Simulation summary

compound; case; theory; energy of the HOMO with the atoms 1 Å apart [eV]; energy of the HOMO with the atoms 1.1 Å apart [eV]; energy of the HOMO with the atoms 1.2 Å apart [eV]; energy of the HOMO with the atoms 1.3 Å apart [eV]; energy of the HOMO with the atoms 1.4 Å apart [eV]; energy of the HOMO with the atoms 1.5 Å apart [eV]
two-atom system of uncharged Os and Hg in free space; lowest-energy electronic state found; scalar-relativistic r²SCAN; -4.92; -5.18; -5.33; -5.14; -4.84; -4.68